Calculated properties

| compound | space group | case | theory | remark | result |
|---|---|---|---|---|---|
| cubic O3Sc2 | - | tungsten interstitial defect | DD-RSH-CAM | a lower state may be missing; spin-orbit coupling matters here, and is left out; less sure for a partly filled d or f shell; an unsure finite-size correction; the host's gap may be too wide; this method missed its lab check | E(5+/6+) - E_VBM 2.26 eV; E_CBM - E(5+/6+) 5.02 eV |
| clean Si(100)-p(2×2) asymmetric-dimer surface after addition of 13.5 F/nm² | - | one impact of a neutral 25 eV Kr atom, θ_i = 0°, b = 0.72 Å from F at +1.0 Å and 1.81 Å from Si at −0.2 Å relative to the top, T_slab = 0 K, at max force on the projectile | PBEsol on r2SCAN geometries | not checked against measurements; one trajectory, not a mean | potential energy change ΔE_pot from the resting slab and far-off projectile 6.28 eV |
| the reaction cyclo[C(CH3)(SiI2)CHCHCHCH]* → cyclo[C(CH3)(SiI)CHCHCHCH]* + I* on Si-terminated HfSi(210) (axes b < c < a) | - | - | rev-vdW-DF2 | not checked against measurements | reaction energy at infinite separation of the adsorbed species -0.20 eV |
| MgO | - | lithium-on-magnesium substitution, spin-polarized, total moment 1 μB at charge state 0 and 0 μB at charge state -1 | HSE06 + one-dimensional multiphonon theory | from an extrapolated curve; near or past the s-wave limit, so it only shows fast capture; such values missed their lab check badly, and real capture can be far faster | hole capture cross section by direct multiphonon emission at 300 K for the defect in charge state -1 9.9e-14 cm²; hole capture cross section by direct multiphonon emission at 150 K for the defect in charge state -1 1.8e-13 cm²; hole capture cross section by direct multiphonon emission at 450 K for the defect in charge state -1 7.9e-14 cm²; nonradiative hole capture coefficient at 300 K, direct multiphonon emission, for a centre initially in charge state -1 7.7e-07 cm³/s; apparent activation energy E_σ for hole capture at charge -1, from the cross-section near 300 K -0.02 eV |
| a-In-Ga-O (cation ratio In:Ga = 1:2) | - | Ga atom (bonded to 5 O; 3.64 Å from the defect) at an O vacancy (charge +2; the missing O was bonded to 1 In and 2 Ga; nearest metals Ga at 2.4 Å, In at 2.5 Å, Ga at 2.5 Å, In at 3.1 Å and Ga at 3.6 Å) | HSE06 on r2SCAN geometries | such values missed their lab check; a learned potential made the glass; includes a lasting rearrangement of the glass | ⁷¹Ga quadrupolar coupling constant C_Q 15.8 MHz |
| inverse spinel O4SnZn2 | P4_122, #91 | selenium-on-oxygen substitution, 8d site, nearest neighbors 3 Zn + 1 Sn, mean bond length 2.04 Å | G0W0@r2SCAN + r2SCAN relaxation energies | an unsure finite-size correction; the host's gap may be too narrow; not converged with the cell's size; not checked against measurements | E(2+/4+) - E_VBM 0.80 eV |
| Rh(111) (clean) | - | band of the C-C stretch of CH bonded to two C and Ru (the lower in wavenumber of 2 such; one mode per cell) at the reacting site after the step RuCp2 → Ru(C5H5)* + C5H5*, A_cell = 1.0 nm² | DFT (PBEsol) | such values missed their lab check in r2SCAN+rVV10; the product may have lower forms | wave number (harmonic) 1114 1/cm |
| 4H-CSi | - | carbon antisite on the silicon site complexed with a sulfur-on-carbon substitution, 4H polytype, charge +1, spin 1/2, on the hexagonal site of C and the quasi-cubic site of Si, about Cs symmetry, nucleus: C with 4 Si at 1.88 to 1.90 Å, 4.38 Å from the atom with the most spin | HSE06 hybrid DFT | - | isotropic HFCC for ¹³C 16.9 MHz; ¹³C anisotropic hyperfine parameter b (A∥ = a + 2b) 1.49 MHz; integrated spin magnetization in the atom's Voronoi volume 0.015 electrons; l = 0 projected spin population in the atom's PAW sphere 0.003 electrons; p contribution to the site's PAW-sphere spin magnetisation 0.008 electrons |
| slab model of the monoclinic Hf0.5Zr0.5O2 (011) surface (P21/c, free-standing, 8 cation layers) | - | alternating planes of hafnium and zirconium, uptake of 3 HCl per 38 Å² cell on each face | r2SCAN+rVV10 | not checked against measurements; some molecules are loosely bound and turn easily; sensitive to the arrangement of H | deviation of the cation interplanar spacing d_7,8 from its bulk value (planes indexed from the higher-vacuum-level surface) 5.9 % |
| the gas-phase protolysis WO2(OH)Cl + H2O → WO2(OH)2 + HCl | - | - | transition-state theory with Eckart tunneling on ωB97M-V//ωB97X-D3(BJ) | this method missed its lab check on rates | log10 P_rxn (per collision, T = 100 °C, high-pressure limit) -10.1; log10 P_rxn (per collision, T = 200 °C, high-pressure limit) -9.0; log10 P_rxn (per collision, T = 300 °C, high-pressure limit) -8.2; log10 P_rxn (per collision, T = 400 °C, high-pressure limit) -7.6 |
| non-crystalline HfO2 carrying 6.7 OH per nm² of surface | - | intact adsorbed SiH2(NMe2)2, 0.84 nm⁻² coverage | r2SCAN on r2SCAN+rVV10 geometries | one small patch, and a learned potential made the glass | change in the vacuum energy level from the adsorbate-free to the adsorbate-covered surface -0.18 eV |
| a-Ga-Zn-O (cation ratio Ga:Zn = 5:1) | - | Ga atom (bonded to 4 O; to 5 O without the defect; 3.45 Å from the defect) at interstitial H (charge +1; as a hydroxyl; nearest metals Ga at 2.3 Å, Zn at 2.4 Å, Zn at 2.8 Å, Ga at 3.0 Å and Ga at 3.3 Å) | HSE06 on r2SCAN geometries | such values missed their lab check; a learned potential made the glass | ⁷¹Ga quadrupolar coupling constant C_Q 31.8 MHz |
| freestanding rutile-type GeO2 (P42/mnm) nanosheet with (101) faces and a thickness of 6 cation layers | - | 2×1 supercell, 6 H2O adsorbed on each surface per 46 Å² cell | r2SCAN+rVV10 | not checked against measurements; some molecules are loosely bound and turn easily; sensitive to the arrangement of H | magnitude of the vacuum-level offset between the two faces 0.00 eV; ionisation energy minus that of the adsorbate-free film (taken from the bulk valence band edge, mean of both sides) -1.47 eV |
| Ta36Si24C40 as a non-crystalline solid | - | melt-and-quench method | DFT (PBEsol) | some light atoms bonded to each other; a learned potential made the glass | typical Si–Si nearest-neighbor distance 2.47 angstrom; typical distance from Si to its nearest Ta neighbor 2.60 angstrom; typical distance from Si to its nearest C neighbor 1.94 angstrom; typical Ta–Ta nearest-neighbor distance 2.92 angstrom; typical distance from Ta to its nearest C neighbor 2.13 angstrom; typical C–C nearest-neighbor distance 2.28 angstrom |
| wurtzite ZnO | P63mc | Cu on Zn's site next to interstitial H, net spin 1 μB at charge +1 and 0 μB at charge 0 | HSE06 hybrid DFT | - | ΔQ (+1/0) 2.77 amu^½ Å; peak atomic displacement for the +1/0 charge-state pair 0.26 angstrom |
| a-In-Zn-O (cation ratio In:Zn = 1:3) | - | In atom (bonded to 5 O; 3.80 Å from the defect) at interstitial H (charge -1; as H on metal; nearest metals Zn at 1.7 Å, In at 1.9 Å, Zn at 2.2 Å, In at 2.5 Å and Zn at 2.9 Å) | LAK on r2SCAN geometries | such values missed their lab check, which had only other elements; a learned potential made the glass; usually not the lowest form at this charge | C_Q(¹¹⁵In) 245 MHz |